Simulation summary

TiZnAl2 (P4/mmm) by r2SCAN with the coupling to phonons -> γ (r2SCAN, with SOC correction if any) 3.23 mJ/(mol K²)
Y2MgCu2 (P4/mbm) by r2SCAN with the coupling to phonons -> γ (r2SCAN, with SOC correction if any) 22.63 mJ/(mol K²)
Ba2Mg (I4/mmm) by r2SCAN with the coupling to phonons -> γ (r2SCAN, with SOC correction if any) 10.98 mJ/(mol K²)
HfRh2Sc (Fm-3m) by Eliashberg theory (on r2SCAN's linear response, with PBEsol's spin-orbit correction) -> γ (r2SCAN, with SOC correction if any) 11.54 mJ/(mol K²), anisotropic Migdal–Eliashberg critical temperature T_c (r²SCAN, SOC-corrected where applicable) 2.3 K, λ_ep 0.56, T_c (iso. Eliashberg, r2SCAN, incl. any SOC correction) 1.3 K, relative spread of the superconducting gap over the Fermi surface (r2SCAN, with any SOC correction) 94 %, clean-limit London penetration depth (r2SCAN, with any spin-orbit correction) 43 nm
Ag3Au5 (Cmmm) by Eliashberg theory (on r2SCAN's linear response, with PBEsol's spin-orbit correction) -> γ (r2SCAN, with SOC correction if any) 6.27 mJ/(mol K²), anisotropic Migdal–Eliashberg critical temperature T_c (r²SCAN, SOC-corrected where applicable) 0.0 K, λ_ep 0.21, T_c (iso. Eliashberg, r2SCAN, incl. any SOC correction) 0.0 K, λ × mean-squared phonon energy from r2SCAN (SOC correction included, if any) 23 meV², logarithmically averaged phonon energy ħω_log 9.1 meV
AsSc4Te3 (Cmmm) by Eliashberg theory (on r2SCAN's linear response, with PBEsol's spin-orbit correction) -> γ (r2SCAN, with SOC correction if any) 13.82 mJ/(mol K²), anisotropic Migdal–Eliashberg critical temperature T_c (r²SCAN, SOC-corrected where applicable) 0.0 K, EPC constant λ (r2SCAN, SOC-corrected where applicable) 0.31, T_c (iso. Eliashberg, r2SCAN, incl. any SOC correction) 0.0 K, λ⟨ω²⟩ 107.2 meV², α²F-weighted log-average phonon energy from r2SCAN, including any correction for SOC 15.5 meV
Ta3NbW (C2/m) by Eliashberg theory (on r2SCAN's linear response, with PBEsol's spin-orbit correction) -> γ (r2SCAN, with SOC correction if any) 22.82 mJ/(mol K²), anisotropic Migdal–Eliashberg critical temperature T_c (r²SCAN, SOC-corrected where applicable) 5.4 K, λ_ep 0.77, superconducting transition temperature from isotropic Eliashberg theory 5.2 K, relative spread of the superconducting gap over the Fermi surface (r2SCAN, with any SOC correction) 26 %, clean-limit London penetration depth (r2SCAN, with any spin-orbit correction) 46 nm
CuMoZn2 (P4/mmm), spin-orbit: if heavy by r2SCAN with the coupling to phonons -> γ (r2SCAN, with SOC correction if any) 4.12 mJ/(mol K²)
Be4LiNi (F-43m) by r2SCAN with the coupling to phonons -> γ (r2SCAN, with SOC correction if any) 8.09 mJ/(mol K²)
B4TiY (P6/mmm) by r2SCAN with the coupling to phonons -> γ (r2SCAN, with SOC correction if any) 4.37 mJ/(mol K²)
Hf4NbC4 (I4/m) by Eliashberg theory (on r2SCAN's linear response, with PBEsol's spin-orbit correction) -> γ (r2SCAN, with SOC correction if any) 16.66 mJ/(mol K²), anisotropic Migdal–Eliashberg critical temperature T_c (r²SCAN, SOC-corrected where applicable) 4.0 K, λ_ep 0.56, superconducting transition temperature from isotropic Eliashberg theory 3.2 K, relative spread of the superconducting gap over the Fermi surface (r2SCAN, with any SOC correction) 81 %, clean-limit London penetration depth (r2SCAN, with any spin-orbit correction) 65 nm
C3Nb2Ti2 (C2/m) by r2SCAN with the coupling to phonons -> γ (r2SCAN, with SOC correction if any) 6.94 mJ/(mol K²)